Calculated properties

tetragonal Cs2NaInBr2Cl4 (I4/mmm, tetragonal)
functional: r2SCAN+D3(BJ)
mean clamped-ion dielectric constant: 2.904
static refractive index n(0) averaged over directions: 1.704
Δn (n_e − n_o): 0.026

orthorhombic Cd4ZnS4Te (Imm2, orthorhombic)
functional: PET-MAD-S 1.6 (machine-learned potential)
lowest q = 0 optical phonon frequency ν_opt (minus sign if imaginary): 32.71 cm-1

hexagonal LiIrS2 (P63/mmc, hexagonal)
functional: TPSS
effective mass of electrons: 0.41 m0

Mn8B3C (P422)
functional: DFT (LDA)
remark: doubtful: it includes the strain energy of another functional's geometry
enthalpy of mixing ΔH_mix from the I4/mcm end members Mn2B and Mn2C: -49.43 meV per atom

K2MgCdBi2 (P-4m2)
functional: DFT-PBEsol
remark: without LO-TO splitting
highest-frequency Γ mode without LO–TO splitting: 221 cm-1

tetragonal Ir3Ga2Al (P4/mmm, tetragonal)
functional: optB88-vdW
volume per atom: 14 Å³/atom

Y3InO6 (R3)
functional: HSE06+BSE
real part of the complex refractive index at 589 nm with excitonic effects: 2.038

trigonal MgPt3Ag2 (P-3m1, trigonal)
functional: DFT (r2SCAN)
lowest q = 0 optical phonon frequency ν_opt (minus sign if imaginary): 62.23 cm-1

orthorhombic Cd2Pb3S3Se2 (Imm2, orthorhombic)
functional: hybrid DFT (HSE06)
effective mass of electrons: 0.70 m0

tetragonal BaMgCu (P4/nmm, tetragonal)
functional: hybrid DFT (HSE06)
D(E) averaged from about 0.2 eV below to about 0.2 eV above E_F: 0.756 states/eV per atom

tetragonal Mg3ZrAg4 (P4/mmm, tetragonal)
functional: DFT-PBEsol
remark: without LO-TO splitting
highest-frequency Γ mode without LO–TO splitting: 243 cm-1

orthorhombic Cs2Pt3Te4 (Fmmm, orthorhombic)
functional: DFT (r2SCAN)
ΔH_f: -0.8 eV atom⁻¹

tetragonal CuGaCl4 (I-4, tetragonal)
functional: HSEsol
remark: doubtful
orientationally averaged effective hole mass (harmonic average): 3.427 m0

Pd5SiP (P4/mmm), on the lattice of Ni5SiP
functional: HSE12
calculated energy gap: 0.0 eV

rhombohedral Al3B2P4Sb (R3m, rhombohedral)
functional: hybrid DFT (HSE06)
D(E) averaged from about 0.2 eV below to about 0.2 eV above E_F: 0.121 states/eV per atom

rhombohedral Zn5S2SeTe2 (R3m, rhombohedral)
functional: DFT-PBEsol
K_0: 61 GPa